{"formula": "SiF3–OSiH3 + H3O⁺(aq) (Si–O acid hydrolysis, SiO2 cluster model)", "case": "etchant 1 mol dm⁻³, 1 additional explicit solvent water, associative mechanism", "xc": "ωB97M-V/SMD//B3LYP-D4", "remark": "this method missed its lab check; with so few waters the barrier may be far off", "Gibbs free energy barrier at 25 °C (largest rise from the reactants or any preceding minimum) [kJ mol⁻¹]": 105.8, "log10(k_Eyring/s⁻¹) per bond at 25 °C with 1 mol/L etchant": -5.7, "log_10 of the second-order transition-state theory rate constant per bond in M⁻¹ s⁻¹ (25 °C, dilute limit)": -5.7}
{"formula": "reaction ZrCpCl3* + SiI3* → ZrCpCl2* + SiClI3* on Si-terminated ZrSi2(021) (axes c < a < b)", "xc": "harmonic transition-state theory on rev-vdW-DF2", "remark": "this method missed its lab check on barriers; the saddle has no imaginary mode on a rigid slab; close to its periodic image, so may depend on the cell's size; a lower path, on which other bonds change too, may exist", "log10 k_fwd (s⁻¹ per site, unit coverages) at 200 °C": 0.6, "log10 k_fwd (s⁻¹ per site, unit coverages) at 300 °C": 2.6, "log10 k_fwd (s⁻¹ per site, unit coverages) at 400 °C": 3.9, "common logarithm of the rate constant of the back reaction in s⁻¹ per site, at 300 °C and unit coverages": 7.1}
{"formula": "reaction Ti(N(CH3)2)2Cl2* → Ti(CH3NCH2)(N(CH3)2)Cl2* + H* on Si-terminated C54-TiSi2(111) precovered with 8.8 Si per nm²", "case": "surface cell area 1.36 nm²", "xc": "RPBE//rev-vdW-DF2", "remark": "the reactant is unbound in this method, so this means little", "energy barrier for the surface reaction from the adsorbed initial state [eV]": 0.72}
{"formula": "clean TiC(100) surface", "case": "ordered monolayer of the phosphonic acid C4H11O3P (R-PO(OH)2 → RPO3H* + ½ H2, R = butyl), surface density 4.29 molecules per nm², 2 in each cell", "xc": "rev-vdW-DF2", "remark": "this kind of calculation missed its lab check; such tilts were far too large", "average chain tilt angle with respect to the surface normal [degrees]": 40.5}
{"formula": "ZnF2(110) with a single ZnF2 unit added", "case": "ligand transfer F* + SiHCl(CH3)2 → Cl* + SiHF(CH3)2, which hands Cl to the added Zn atom (originally bonded to 5 F), 1.65 nm² surface cell", "xc": "RPBE//r2SCAN+rVV10", "remark": "not checked against measurements; the product has a lower form", "ΔE_reaction, most strongly bound state found to noninteracting products [eV]": 0.06}
{"formula": "amorphous indium-zinc oxide (1:2 In:Zn)", "case": "In atom (bonded to 6 O at 2.08 to 2.42 Å), defect-free, melt-quenched sample 4", "xc": "r2SCAN with semicore states", "remark": "such values missed their lab check, which had only other elements; a learned potential made the glass", "¹¹⁵In nuclear quadrupole coupling constant (C_Q) [MHz]": -151}
{"formula": "amorphous multicomponent oxide with In, Ga and Zn cations in a mole ratio of 2:1:2", "case": "O atom (neighbours Zn at 1.89 Å (which has 3 O), In at 2.05 Å (5 O), In at 2.13 Å (5 O); H at 2.23 Å; 1.83 Å from the defect) at an O vacancy with one H 3.5 Å away (charge -1; as H on metal; the missing O was bonded to 1 In, 1 Ga and 1 Zn; the metals nearest to the vacant site are Zn at 1.7 Å, In at 1.9 Å, In at 2.4 Å, Zn at 3.3 Å and In at 3.4 Å)", "xc": "DFT (r2SCAN)", "remark": "such values missed their lab check; a learned potential made the glass; it may ionize in a larger cell; metals trap two of the electrons, and in HSE06 such forms are almost never as stable as charge +1", "¹⁷O quadrupole coupling constant (C_Q) [MHz]": 3.14, "electric-field-gradient (EFG) asymmetry η": 0.42}
{"formula": "3C-silicon carbide", "sg": "F-43m", "case": "boron–boron complex (B_Si–B_C), 3C polytype, charge -1, spin 1/2, about C3v symmetry, nucleus: Si with 3 C at 1.89 to 1.92 Å and 1 B at 1.93 Å, 1.93 Å from the atom with the most spin, mean of 3 alike", "xc": "PBEsol on HSE06 geometries", "∫(ρ↑ − ρ↓) dV over the atom's Voronoi cell [electrons]": 0.013}
{"formula": "Cl diffusion along the Σ11 (332)[1-10] symmetric tilt grain boundary in fcc Cu", "xc": "RPBE", "remark": "the same calculation in r2SCAN missed its lab check", "segregation energy from the Cu lattice interior, most stable bulk site as reference (negative = stable segregation) [eV]": -0.82}
{"formula": "monolayer MoS2 capped with amorphous HfO2", "case": "O vacancy (charge 0; 1.1 Å into the amorphous HfO2 from the interface; nearest its centre are S at 0.6 Å, Hf at 2.0 Å and Hf at 2.3 Å) in a stack", "xc": "PBEsol on HSE06+D3(BJ) geometries", "remark": "atoms' shifts narrowly missed their lab check; one small model of the interface; includes a wider rearrangement of the stack; atoms move off their sites", "initial-state S 2p binding energy shift due to the defect, for a single atom 3.8 Å from the defect centre [eV]": -0.02, "initial-state O 1s binding energy shift due to the defect, for a single atom 3.8 Å from the defect centre [eV]": 0.12, "initial-state O 1s binding energy shift due to the defect, for a single atom 4.1 Å from the defect centre [eV]": 0.13, "initial-state S 2p binding energy shift due to the defect, for a single atom 4.1 Å from the defect centre [eV]": -0.01}
{"formula": "AlN (aluminum nitride)", "sg": "P6_3mc", "case": "Se_N at a c-type screw threading dislocation, screw dislocation, b = [0001], line parallel to b, lowest-energy core configuration found, 1 defect per 10.0 Å of dislocation length", "xc": "HSE06 on r2SCAN geometries", "remark": "not checked against measurements", "most stable charge state at the dislocation core with the Fermi level at mid-gap [e]": 1, "thermodynamically stable defect charge state in bulk, midgap Fermi level [e]": 1, "(+1/0) transition level above the bulk valence band maximum for the defect at the dislocation core [eV]": 3.91, "(+1/0) transition level above the bulk valence band maximum for the defect in bulk material [eV]": 5.23}
{"formula": "the reaction Hf(NH3)Br4* → Hf(NH2)Br4* + H* on Hf/N-terminated HfN(100)", "xc": "harmonic transition-state theory on rev-vdW-DF2", "remark": "this method missed its lab check on barriers; a much lower path may exist", "log₁₀ of the forward rate constant kf (s⁻¹) at 200 °C": -4.2, "log₁₀ of the forward rate constant kf (s⁻¹) at 300 °C": -1.3, "log₁₀ of the forward rate constant kf (s⁻¹) at 400 °C": 0.7, "common logarithm of the rate constant of the back reaction in s⁻¹ per site, at 300 °C and unit coverages": -6.5}
{"formula": "amorphous Al2O3 with 7.2 OH per nm²", "case": "O atom (bonded to S) of intact adsorbed MeSO3H, coverage 0.90 per nm²", "xc": "HSE06 ΔSCF on r2SCAN+rVV10 geometries", "remark": "not checked against measurements; one small patch, and a learned potential made the glass; the surface is metastable, as it has a lower form; at best metastable, as a reacted form is lower", "core-level O 1s binding-energy shift (relative to O bonded to S in gaseous MeSO3H, 1.43 Å from its heavy neighbour) [eV]": -0.75}
{"formula": "H3PO4 + Sn(OH)3(OSiF3) = SiF3(OP(O)(OH)2) + Sn(OH)4 (aqueous, forward reaction)", "case": "undissociated solutes at 1 mol L⁻¹ in pure water, no explicit solvent molecules", "xc": "LC-ωPBE-D3(BJ)/SMD//B3LYP-D4", "remark": "checked against only a few measurements", "ΔrG(25 °C) [kJ mol⁻¹]": 26.6}
{"formula": "reaction Ru(PhEt)(chd)* + O* → Ru(chd)* + cyclo[C(CH2CH3)(O)CHCHCHCHCH]* on Ru(0001) precovered with 5.0 O per nm²", "case": "1.59 nm² cell, PhEt: ethylbenzene, chd: 1,3-cyclohexadiene", "xc": "RPBE//rev-vdW-DF2", "remark": "the clean surface's value is doubtful; only an estimate, as no saddle converged; the clean surface's cell may differ in width", "transition-state destabilisation relative to the clean surface, both energies referenced to the gas (positive = less stable) [eV]": 0.67}
{"formula": "amorphous multicomponent oxide with In, Ga and Zn cations in a mole ratio of 2:3:1", "case": "O atom (bonded to 1 In and 2 Ga; 2.37 Å from the defect) at interstitial H (charge -1; as H on metal; nearest metals Ga at 1.5 Å, Ga at 2.5 Å, Ga at 2.7 Å, In at 2.9 Å and In at 3.2 Å)", "xc": "HSE06 on r2SCAN geometries", "remark": "such values missed their lab check; a learned potential made the glass; usually not the lowest form at this charge", "¹⁷O quadrupole coupling constant (C_Q) [MHz]": 4.73}
{"formula": "zinc-blende aluminum arsenide", "sg": "F-43m", "case": "aluminum monovacancy, spin magnetic moments of 2 and 3 μB in charge states +1 and 0, respectively, metastable in charge state +1", "xc": "hybrid DFT (HSE06)", "remark": "the same atoms are lower as another defect; may be a broken-symmetry spin state; the spin is unsure; such energies were too low in their lab check", "vertical transition energy for radiative electron capture, initial charge state +1 [eV]": 1.82, "vertical optical ionization energy, hole to the valence band, initial charge state +1 [eV]": 0.26}
{"formula": "otherwise clean GaN(10-10)", "case": "reaction In(CH3)2* + H* → InCH3* + CH4(g) (elimination from an adsorbed fragment; the group's CH3 leaves with the other site's H) at two bonded surface atoms (Ga-H and N-In(CH3)2), 1.32 nm² cell", "xc": "RPBE//r2SCAN+rVV10", "remark": "not checked against measurements; the surface rearranged as it relaxed", "reaction energy ΔEr to the isolated products [eV]": -0.18, "energy change of reaction up to the adsorbed products [eV]": -0.04, "desorption energy of the gas-phase product [eV]": -0.14}
{"formula": "Be-substituted GaAlAs2 (P-4m2, 3.12% of Al atoms replaced, dopant density 3.4×10²⁰ cm⁻³)", "case": "periodically doped ordered alloy, neutral impurities, r2SCAN cell parameters from before doping, excluding SOC", "xc": "TASK on r2SCAN geometries", "remark": "not checked against measurements", "Fermi energy measured down from the top of the valence band in the dopant-free host with as many holes and a uniform neutralizing background [eV]": 0.126}
{"formula": "the aqueous cleavage of the Si-Si bond of SiH2(SiH3)-SiH3 (a cluster model of silicon) by OH⁻", "case": "6 further explicit waters, etchant at 1 mol/L, associative path", "xc": "PBE0-D3(BJ)/SMD//B3LYP-D4", "remark": "this method missed its lab check", "Gibbs free energy of association of the separated reactants into the reactant complex at 25 °C [kJ mol⁻¹]": 29.7, "Gibbs free energy of the first transition state (Si-O bond formation) relative to the separated reactants at 25 °C [kJ mol⁻¹]": 51.2, "Gibbs free energy at 25 °C of adduct intermediate Int1 referenced to the infinitely separated reactants [kJ mol⁻¹]": 35.9, "ΔG(TS2, Si–Si cleavage) vs. separated reactants at 25 °C [kJ mol⁻¹]": 59.4, "Gibbs free energy change at 25 °C from the separated reactants to the second intermediate, with the bond broken and a new group bonded to the central atom [kJ mol⁻¹]": 43.1, "relative Gibbs energy of the third transition state (hydrogen transfer, 25 °C, separated reactants = 0) [kJ mol⁻¹]": 40.0}
{"formula": "β-Si3N4(0001) surface with 6.0 NH2 and 6.0 NH groups per nm²", "case": "C atom (in C5CrO5; bonded to O and Cr; one of 5 alike) of the adsorbed product of the step Cr(CO)6 → Cr(CO)5* + CO, adsorbed at a surface density of 0.67 × 10¹⁴ per cm²", "xc": "r2SCAN on r2SCAN+rVV10 geometries", "remark": "the product may have lower forms", "Bader atomic charge q(C) in the electronic ground state [e]": 0.89, "highest minus lowest initial-state C 1s core-level shift (CLS) among like atoms [eV]": 0.44}
{"formula": "hydroxylated monoclinic HfO2(001), with 7.6 bridging OH per nm²", "case": "Cl atom (bonded to Hf, and to Hf of the surface) of intact adsorbed HfCl4, coverage 0.95 per nm²", "xc": "HSE06 ΔSCF on r2SCAN+rVV10 geometries", "remark": "not checked against measurements; partly dissociated, with a bond stretched by over 18%", "Cl 2p3/2 XPS chemical shift referenced to the Cl atom bonded to Hf in the free HfCl4 molecule [eV]": -2.81}
{"formula": "As2Se3 (amorphous)", "case": "reaction As-Se + H2 → As-H + H-Se of one molecule with one As-Se bond, single 2.67 Å bond picked for low TS energy, attacked As 3-fold coordinated by Se, leaving Se 2-fold coordinated by As, bond angle at that Se 108°", "xc": "r2SCAN+rVV10", "remark": "this method missed its lab check on reaction energies; a learned potential made the glass", "Gibbs free energy of reaction at 25 °C with each gas at 1 bar [eV]": 1.06, "Gibbs free energy of reaction at 400 °C with each gas at 1 bar [eV]": 1.53, "Gibbs free energy of reaction at 900 °C with each gas at 1 bar [eV]": 2.14}
{"formula": "NbB2", "sg": "P6/mmm", "case": "Mg migration by the vacancy mechanism, on Nb's site, paired with a vacancy of Nb", "xc": "RPBE on r2SCAN geometries", "remark": "not checked against measurements", "impurity–vacancy binding energy (positive if attractive) [eV]": 0.03}